DFT results

| formula | system | method | remark | result |
|---|---|---|---|---|
| bare TiN(100) | reaction Ru(chd)(CO)3 → C9H7O3Ru* + H* (by C-H scission, on the surface's metal atoms; Ru(chd)(CO)3 = tricarbonyl(1,3-cyclohexadiene)ruthenium) at a full inhibitor layer of aniline (bound by aniline → C6H6N* + ½ H2; 4.5 per nm²), 1.78 nm² cell, gas at 10 Pa | transition-state theory on optB88-vdW//r²SCAN+rVV10 | not checked against measurements; from a constrained structure, not a true saddle; the final products' energy is unknown; with estimated vibrations | log10 of the site-normalised net rate (s⁻¹) at 150 °C, parallel reactions not considered -52.4; log10 of the site-normalised net rate (s⁻¹) at 250 °C, parallel reactions not considered -42.7; log10 of the site-normalised net rate (s⁻¹) at 350 °C, parallel reactions not considered -36.2 |
| amorphous SiO2 surface with an OH density of 4.1 nm⁻² | reaction O-[C3H9Si]* + Si(OH)(OtBu)3 → O-Si(OtBu)3* + [C3H9Si]OH (Si(OH)(OtBu)3 = tris(tert-butoxy)(hydroxy)silane) at a full inhibitor layer of (dimethylamino)trimethylsilane (bound by SiMe3(NMe2) + H* → SiC3H9* + C2H7N; 2.8 per nm²), less one molecule per cell,, at a gas pressure of 10 Pa, in a 1.45 nm² simulation cell | transition-state theory on rev-vdW-DF2//r²SCAN+rVV10 | not checked against measurements; a higher saddle may lie on the way; one patch of a glass that a learned potential made; the slab has a lower form; with estimated vibrations | log10 of the site-normalised net rate (s⁻¹) at 150 °C, parallel reactions not considered -35.1; log10 of the site-normalised net rate (s⁻¹) at 250 °C, parallel reactions not considered -29.1; log10 of the site-normalised net rate (s⁻¹) at 350 °C, parallel reactions not considered -25.0 |
| amorphous HfO2 surface with an OH density of 6.7 nm⁻² | reaction Si(nPr)Cl3 → Si(nPr)Cl2* + Cl* (Si(nPr)Cl3 = trichloro(propyl)silane), at a gas pressure of 10 Pa, in a 1.19 nm² simulation cell | transition-state theory on optB88-vdW//r²SCAN+rVV10 | r2SCAN+rVV10 missed its lab check on sticking probabilities; a lower path may exist; includes a rearrangement of the surface; one patch of a glass that a learned potential made; other bonds change too; the product can fall back, so it assumes a further step that takes 1 s; with estimated vibrations | log10 of the site-normalised net rate (s⁻¹) at 150 °C, parallel reactions not considered 3.1; log10 of the site-normalised net rate (s⁻¹) at 250 °C, parallel reactions not considered 0.6; log10 of the site-normalised net rate (s⁻¹) at 350 °C, parallel reactions not considered -1.9; log10 of the site-normalised net rate (s⁻¹) at 450 °C, parallel reactions not considered -3.7 |
| clean W(110) surface | reaction SiH2I2 → SiH2I* + I* at a full inhibitor layer of aniline (bound by aniline → C6H6N* + ½ H2; 2.7 per nm²), less one molecule per cell,, at a gas pressure of 10 Pa, in a 1.48 nm² simulation cell | transition-state theory on r²SCAN+rVV10 | not checked against measurements; an upper limit; its electronic state is in doubt; with estimated vibrations | log10 of the site-normalised net rate (s⁻¹) at 250 °C, parallel reactions not considered 4.1; log10 of the site-normalised net rate (s⁻¹) at 400 °C, parallel reactions not considered 4.1; log10 of the site-normalised net rate (s⁻¹) at 550 °C, parallel reactions not considered 4.0 |
| clean Ru(0001) surface | reaction Hf(NMe2)4 → C8H23HfN4* + H* (by C-H scission; Hf(NMe2)4 = tetrakis(dimethylamido)hafnium) at a full inhibitor layer of phenol (bound by phenol → C6H5O* + ½ H2; 2.5 per nm²), less one molecule per cell,, at a gas pressure of 10 Pa, in a 1.57 nm² simulation cell | transition-state theory on r²SCAN+rVV10 | not checked against measurements; an unconfirmed saddle; assumes that the H is carried off; with estimated vibrations | log10 of the site-normalised net rate (s⁻¹) at 150 °C, parallel reactions not considered 1.3; log10 of the site-normalised net rate (s⁻¹) at 250 °C, parallel reactions not considered -0.2; log10 of the site-normalised net rate (s⁻¹) at 350 °C, parallel reactions not considered -1.2 |
| clean Cu(111) surface | reaction Ru(EtCp)(dmpd) → C14H19Ru* + H* (by C-H scission; Ru(EtCp)(dmpd) = (2,4-dimethylpentadienyl)(ethylcyclopentadienyl)ruthenium) at a full inhibitor layer of aniline (bound by aniline → C6H6N* + ½ H2; 5.4 per nm²), less one molecule per cell,, at a gas pressure of 10 Pa, in a 1.48 nm² simulation cell | transition-state theory on rev-vdW-DF2//r²SCAN+rVV10 | not checked against measurements; a structure isn't fully relaxed; a surface atom is drawn up, over an unknown barrier; from a constrained structure, not a true saddle; the final products' energy is unknown; with estimated vibrations | log10 of the site-normalised net rate (s⁻¹) at 150 °C, parallel reactions not considered -31.5; log10 of the site-normalised net rate (s⁻¹) at 250 °C, parallel reactions not considered -25.7; log10 of the site-normalised net rate (s⁻¹) at 350 °C, parallel reactions not considered -21.7 |